First-principles data

| formula | symmetry | system | functional | remark | result |
|---|---|---|---|---|---|
| the gas-phase ion-pair formation e⁻ + GeCl3(SMe) → GeCl3⁻ + SMe⁺ (rearranged) + e⁻ | - | - | CCSD(T)//ωB97X-D3(BJ) | not checked against measurements | minimum energy thermochemically required for the reaction at 0 K 7.16 eV |
| Te-doped AlAs (F-43m, 6.8×10²⁰ cm⁻³, 3.12% of As sites substituted) | - | without spin-orbit coupling, periodic arrangement of neutral dopant atoms, undoped bulk r2SCAN cell dimensions | LAK on r2SCAN geometries | not checked against measurements | Fermi level relative to the conduction band minimum of the undoped host at the same electron concentration with a jellium background 0.300 eV |
| GaAs(110), with one OH on each top Ga and one H on each top As | - | band of the O-H stretch of weakly hydrogen-bonded OH bonded to Ga (one mode per cell) at the reacting site after the step O-H* + MoO2Cl2 → O-MoO2Cl* + HCl, 1.4 nm² cell | rev-vdW-DF2 | not checked against measurements; the product may have lower forms | per-cell infrared absorption intensity for light polarized normal to the surface 4.3 km/mol |
| wurtzite-type ZnO with sodium substituted on 8.33% and yttrium on 8.33% of the cation sites | - | stress-free, one Zn40Na4Y4O48 SQS, homogeneous ferroelectric reversal along the path through the layered-hexagonal nonpolar reference | r2SCAN+rVV10 | - | average anion displacement during polarization switching, measured against the cations 1.112 Å; effective anion charge averaged over the switching path -2.01 e |
| Hf0.5Zr0.5O2 in the antipolar Pbca structure, dual-substituted on the cation sublattice with 6.25% Zn and 6.25% W | - | fully relaxed, single Hf14Zr14Zn2W2O64 SQS | r2SCAN+rVV10 | - | effective coordination number of Zn 5.9; mean bond distance of Zn to its bonded neighbours 2.149 Å; effective coordination number of Hf 6.8; mean bond distance of Hf to its bonded neighbours 2.130 Å; effective coordination number of Zr 6.7; mean bond distance of Zr to its bonded neighbours 2.141 Å |
| gaseous Sn(OEt)4⁺ | - | doublet, rearranged, cation of: tetraethoxotin | ωB97X-D3(BJ) | - | Hirshfeld atomic charge of Sn 0.82 e; Hirshfeld spin population ρ_spin(Sn) 0.03 |
| a-In–Ga–Zn–O with cation ratio In:Ga:Zn = 1:4:1 | - | Zn atom (with a share of the trapped electrons; neighbours O at 2.02, 2.04 and 2.04 Å; nearest metal In at 2.57 Å; 2.3 Å from the defect) at interstitial H (charge -1; as a hydroxyl; nearest metals Zn at 2.3 Å, Ga at 2.3 Å, In at 2.5 Å, Ga at 2.8 Å and Ga at 3.0 Å) | HSE06 on r2SCAN geometries | such values missed their lab check; a learned potential made the glass; metals trap two of the electrons, and in HSE06 such forms are almost never as stable as charge +1 | C_Q (e²qQ/h) of ⁶⁷Zn -11.3 MHz; EFG asymmetry parameter η 0.39 |
| entrance-channel complex of the gas-phase AlCl3 + CH3SH → Al(CH3S)Cl2 + HCl protolysis | - | singlet state | PBE0-D3(BJ)//ωB97X-D3(BJ) | not checked against measurements | enthalpy change from the free reactants at 298 K -106.0 kJ mol⁻¹ |
| amorphous gallium zinc oxide with an atomic Ga:Zn ratio of 5:1 | - | O atom (bonded to 3 Ga at 1.85 to 1.91 Å) (the lower in coupling of 2 such), quenched structure 6, no defects | r2SCAN with semicore states | such values missed their lab check; a learned potential made the glass | nuclear quadrupole coupling constant C_Q of ¹⁷O 5.75 MHz |
| a-In–Ga–Zn–O with cation ratio In:Ga:Zn = 1:1:2 | - | In atom (with a share of the trapped electrons; neighbours O at 2.10, 2.19, 2.20 and 2.30 Å; nearest metal Zn at 2.87 Å; 1.86 Å from the defect) at an O vacancy (charge 0; the missing O was bonded to 1 In, 1 Ga and 2 Zn; nearest metals Zn at 1.8 Å, In at 1.9 Å, Zn at 1.9 Å, Ga at 2.5 Å and Zn at 3.4 Å) | DFT-r2SCAN | a learned potential made the glass | increase in s-electron count within the atomic sphere relative to the same atom without the defect 0.07 |
| initially bare 4H-SiC(11-20), after adsorbing 11.2 HCl per nm² | - | reaction HCl(g) → HCl(surface, split or whole), 1.07 nm² cell | HSE06//r2SCAN+rVV10 | r2SCAN+rVV10 missed its lab check on metals; a rebuilt layer, which a real surface needn't reach | average ΔE of reaction over the coverage range from zero to the present coverage -2.25 eV; average reaction energy from 7.5 per nm² to this coverage -0.32 eV |
| R3m γ-InSe with 3.12% Ge_In (Ge concentration 5.3×10²⁰ cm⁻³) | - | bulk, supercell with neutral dopants, site next to 3 Se and 1 In in the upper (+z) half-layer, fixed undoped r2SCAN+rVV10 lattice, Wyckoff site symmetry 3m, spin-orbit coupling omitted | r2SCAN on r2SCAN+rVV10 geometries | not checked against measurements; another form is close in energy, and other methods may prefer it; its carriers are neither clearly free nor bound | doping-induced valence band edge shift (aligned at the host cores) -0.017 eV; Bloch spectral weight of the VB edge 99 %; percentage contribution of germanium to the valence band maximum (VBM) 0.5 %; energy of the minority-spin valence band edge relative to the majority-spin edge 0.011 eV |
| the gas-phase protolysis WCl6 + CH3C(O)OH → W(CH3C(O)O)Cl5 + HCl | - | - | ωB97X-D3(BJ) | - | ΔS_rxn at 298 K and 1 bar 0.3 J/(mol K); ΔZPVE from reactants to products -13.2 kJ mol⁻¹ |
| a-In–Ga–Zn–O with cation ratio In:Ga:Zn = 3:1:1 | - | O atom (bonded to 3 In and 1 Ga; 3.76 Å from the defect) at an O vacancy holding two H (charge 0; as two H on metals; the missing O was bonded to 4 In; nearest metals In at 2.1 Å, In at 2.2 Å, In at 2.4 Å, In at 2.6 Å and In at 3.8 Å) | LAK on r2SCAN geometries | such values missed their lab check; a learned potential made the glass; the structure isn't a minimum in HSE06 | nuclear quadrupole coupling constant C_Q of ¹⁷O -1.41 MHz |
| protonolysis reaction Ta(OH)Br4(g) + H2O(g) → Ta(OH)2Br3(g) + HBr(g) | - | - | r2SCAN-D4//ωB97X-D3(BJ) | the same calculation in ωB97M-V missed its lab check on activation energies | activation enthalpy ΔH‡ at 298 K for the singlet pathway from isolated reactants -8.4 kJ mol⁻¹ |
| β-Si3N4 | P6_3/m, hexagonal | silicon-titanium pair (Si_N–Ti_Si), charge 0, spin 1/2, on the N site with 3 Si at a mean 1.73 Å, about Cs symmetry, nucleus: Ti with 4 N at 2.15 to 2.52 Å and 1 Si at 2.32 Å, part of the defect and with the most spin | r2SCAN on HSE06 geometries | transition-metal guests' couplings missed their lab check; much of the isotropic part may be the PAW potential's error; the orbital term is left out, and may be large; in a test radical the isotropic part was over 25% off the all-electron value | ⁴⁷Ti isotropic hyperfine coupling constant 24.4 MHz |
| SiH3SiH2SiH2/Si-terminated CoSi2(111) with an Co precoverage of 5.4 nm⁻² | - | lateral cell area: 1.12 nm² | rev-vdW-DF2 | this method missed its lab check on clean surfaces; an adsorbate has partly split | ΔE_f [SiH4(g)/H2(g) reference] -3.90 eV |
| Sb2Te3 | - | recoiling Te atom, tetradymite structure, bonded to 3 Sb, 140-atom cell at 0 K, at r2SCAN+rVV10's lattice, kicked about 3° off [000-1], 121° from pointing at a bonded neighbour, on a line that passes 2.2 Å from the Sb atom 4.8 Å ahead | r2SCAN molecular dynamics | - | peak displacement of the struck atom (6.91 eV recoil) 3.18 Å; peak displacement of the struck atom (8.29 eV recoil) 3.64 Å; peak displacement of the struck atom (9.95 eV recoil) 4.02 Å; peak displacement of the struck atom (10.9 eV recoil) 4.94 Å; peak displacement of the struck atom (11.9 eV recoil) 5.63 Å |
| AlN(0001) with 75 % F coverage relative to top-layer Al | - | ligand transfer F* + BCl3 → Cl* + BFCl2, which hands Cl to a top Al atom (originally bonded to 3 N and 3 F), A = 1.33 nm² per surface cell | r2SCAN+rVV10 | not checked against measurements; the polar slab has an unscreened field | binding energy of the reactant on the surface before reaction (negative if bound) -2.22 eV; energy change of reaction, separated reactants to products after desorption -0.56 eV; ΔE_rxn (separated reactants → adsorbed products, before desorption) -2.39 eV; E_des of the gaseous product 1.83 eV |
| the gas-phase silylation Hf(N(CH3)2)4 + SiHCl3 → Hf(N(CH3)2)3(SiCl3) + HN(CH3)2 | - | - | ωB97X-D3(BJ) | - | length of the newly formed Hf–Si bond in the first product 2.72 Å; Mayer bond order between the newly bonded Hf and Si atoms in the first product 0.83; Hirshfeld charge q(Hf) in the first product 0.59 e; H-N bond length in the second product (bond formed by the reaction) 1.01 Å; MBO of the newly formed H–N bond in product 2 0.98 |
| α-cristobalite SiO2(101) with a single-silanol density of 4.9 nm⁻² | - | band of the Hf-O stretch of OH bonded to Hf (the lower in wavenumber of 2 such; one mode per cell) at the reacting site after the step O-HfCl2(OH)* + H2O → O-HfCl(OH)2* + HCl (earlier: HfCl4 binds at O-H and loses Cl as HCl, then H2O replaces the grafted group's Cl with OH, releasing HCl), A_cell = 1.6 nm² | rev-vdW-DF2 | such values missed their lab check in r2SCAN+rVV10; the product may have lower forms | harmonic frequency 552 cm⁻¹ |
| a-In–Ga–Zn–O with cation ratio In:Ga:Zn = 1:1:4 | - | O atom (bonded to 2 In and 2 Zn; 3.43 Å from the defect) at an O vacancy holding one H (charge -1; as H on metal; the missing O was bonded to 1 In and 2 Zn; nearest metals Zn at 1.6 Å, Zn at 1.8 Å, In at 1.8 Å, In at 2.8 Å and Zn at 2.8 Å) | LAK on r2SCAN geometries | such values missed their lab check; a learned potential made the glass; metals trap two of the electrons, and in HSE06 such forms are almost never as stable as charge +1 | nuclear quadrupole coupling constant C_Q of ¹⁷O -2.85 MHz |
| cubic Y2O3 | Ia-3 | F on O's site next to Si on Y's site, charge -2, on the Y site with 6 O at 2.25 to 2.33 Å, atom: Y with 1 F at 2.19 Å and 5 O at 2.19 to 2.41 Å, 2.2 Å from the defect | PBEsol ΔSCF on r2SCAN geometries | such values missed their lab check, which had only other elements; less sure, as charge may have moved towards the hole | ΔE_B(Y 3d) relative to the same site in the perfect lattice -0.65 eV; Y 3d core-level binding energy shift relative to the average over Y sites in the perfect crystal -0.57 eV |
| protonolysis reaction SiH(CH3)2(OCH3)(g) + CH3OH(g) → SiH(CH3)(OCH3)2(g) + CH4(g) | - | - | transition-state theory with Eckart tunneling on ωB97M-V//ωB97X-D3(BJ) | this method missed its lab check on rates | log10(k_∞/cm³ molecule⁻¹ s⁻¹) at 100 °C -36.4; log10(k_∞/cm³ molecule⁻¹ s⁻¹) at 200 °C -31.9; log10(k_∞/cm³ molecule⁻¹ s⁻¹) at 300 °C -29.0; log10(k_∞/cm³ molecule⁻¹ s⁻¹) at 400 °C -26.8 |
| a single Sb adatom at a B step (with a triangular microfacet) of Cu(111) | - | - | DFT-PBEsol | - | total-energy difference, adatom at the base of the step minus adatom on the terrace -0.746 eV |
| Hf segregant at the Ta-terminated Mo(110)/WC-type TaN(0001) coincidence interface | - | interfacial solute density of one atom per 1.05 nm², 15:14 surface cells in coincidence at 0.4°, TaN side strained by 1.4% and -0.7% | DFT-r2SCAN | not checked against measurements; an idealized interface, with no sites tried inside the TaN; the host has moments that may be an artifact | solute free-surface segregation energy, Mo fracture surface vs bulk Mo substitutional site (negative if favourable) -0.71 eV |
| substitutional tantalum on an ruthenium site in a-Ru46W28N26 | - | site-averaged | RPBE on r2SCAN geometries | not checked against measurements; a learned potential made the glass; only 2 sites gave a value | site-substitution energy against elemental bulk Ta and Ru -1.35 eV |
| MgO | Fm-3m | N on O's site next to interstitial H, charge +1, spin 1/2, about Cs symmetry | r2SCAN on HSE06 geometries | - | net unpaired spin on all hydrogen atoms combined 0.04 electrons; net unpaired spin on all magnesium atoms combined 0.01 electrons; net unpaired spin on all nitrogen atoms combined 0.62 electrons; net unpaired spin on all oxygen atoms combined 0.33 electrons |
| in-plane Be diffusion at the Rh(111)/TiN(111) coincidence interface (Ti-terminated TiN) | - | commensurate 16:13 interface supercell, rotated 13.9°, TiN strained -0.4%/-0.4% | RPBE | the same calculation in r2SCAN missed its lab check; an idealized interface; metastable, as the host can rebuild around the defect | ΔE for moving the solute from its most stable bulk Rh site to the segregation site (negative = downhill) -0.06 eV |
| loss of one H atom from adsorbed NH3 to the Ru(0001) surface, leaving NH2* and H*, at a chlorine precoverage of 6.9 atoms per nm² | - | lateral cell area: 1.02 nm² | harmonic transition-state theory on r2SCAN+rVV10//rev-vdW-DF2 | the same calculation in rev-vdW-DF2 missed its lab check on clean surfaces' barriers | log10 of the forward rate constant in s⁻¹ at 200 °C -2.9; log10 of the forward rate constant in s⁻¹ at 300 °C 0.0; log10 of the forward rate constant in s⁻¹ at 400 °C 2.1; log10 k_b (s⁻¹ per site, unit coverages) at 300 °C 5.4; log10 of the reactive sticking coefficient at 300 °C, neglecting site blocking by the layer -6.2 |
| the aqueous cleavage of the Si-N bond of Si(NH2)3-NH2 (a cluster model of silicon nitride) by F⁻ | - | no further explicit waters, etchant at 1 mol/L, associative path | LC-ωPBE-D3(BJ)/SMD//B3LYP-D4 | this method missed its lab check; with so few waters the separated reactants lie too high, so the etchant seems too reactive | Gibbs free energy of the reactant complex relative to the separated reactants at 25 °C 10.8 kJ mol⁻¹; first transition-state free energy referenced to the reactants at infinite separation (silicon–fluorine bond formation, 25 °C) 41.8 kJ mol⁻¹; ΔG(separated reactants → intermediate adduct) at 25 °C 20.7 kJ mol⁻¹; Gibbs free energy of TS2 (Si–N bond cleavage) relative to the separated reactants at 25 °C 126.3 kJ mol⁻¹; ΔG of the product complex vs. separated reactants (25 °C) 64.8 kJ mol⁻¹ |
| rutile GeO2 | P4_2/mnm, tetragonal | aluminum-aluminum pair (Al_Ge–Al_Ge), charge 0, spin 1, about Cs symmetry, nucleus: O with 3 Ge at 1.89 to 1.90 Å, 4.84 Å from the atom with the most spin, mean of 2 alike | DFT-HSE06 | - | oxygen-17 hyperfine interaction tensor eigenvalue closest to zero 0.90 MHz; oxygen-17 hyperfine interaction tensor eigenvalue with the middle absolute value 1.24 MHz; principal component of A(¹⁷O) with the largest absolute value -6.52 MHz; core-polarisation term of the isotropic ¹⁷O HFCC 1.98 MHz |